Computed values

sodium gallium sulfide NaGaS2 [I-42d] by r2SCAN with spin–orbit coupling → spin splitting ΔEVB 0.00 meV, conduction-band spin splitting 0.00 meV
scandium tungsten oxide Sc6WO12 [R-3] by r2SCAN with spin–orbit coupling → spin splitting ΔEVB 0.00 meV, spin-splitting parameter α of the valence band 0.00 eV Å, conduction-band spin splitting 0.00 meV, spin-splitting parameter α of the conduction band 0.00 eV Å
PSe2 [C2/m] by r2SCAN with spin–orbit coupling → spin splitting ΔEVB 0.00 meV, spin-splitting parameter α of the valence band 0.00 eV Å, conduction-band spin splitting 0.00 meV, spin-splitting parameter α of the conduction band 0.00 eV Å
RbAuBr3 [C2/m] by r2SCAN with spin–orbit coupling → spin splitting ΔEVB 0.00 meV, spin-splitting parameter α of the valence band 0.00 eV Å, conduction-band spin splitting 0.00 meV, spin-splitting parameter α of the conduction band 0.00 eV Å
rubidium protactinium sulfide Rb3PaS4 [Cmmm] by r2SCAN with spin–orbit coupling → spin splitting ΔEVB 0.00 meV, spin-splitting parameter α of the valence band 0.00 eV Å, conduction-band spin splitting 0.00 meV, spin-splitting parameter α of the conduction band 0.00 eV Å
C16H11N2OP [P-1] by r2SCAN with spin–orbit coupling → spin splitting ΔEVB 0.00 meV, spin-splitting parameter α of the valence band 0.00 eV Å, conduction-band spin splitting 0.00 meV, spin-splitting parameter α of the conduction band 0.00 eV Å
CsCu2Sc3Se6 [C2/m] by r2SCAN with spin–orbit coupling → spin splitting ΔEVB 0.00 meV, spin-splitting parameter α of the valence band 0.00 eV Å, conduction-band spin splitting 0.00 meV, spin-splitting parameter α of the conduction band 0.00 eV Å
FrPdIO6 [P312] by r2SCAN with spin–orbit coupling → spin splitting ΔEVB 100 meV, conduction-band spin splitting 9 meV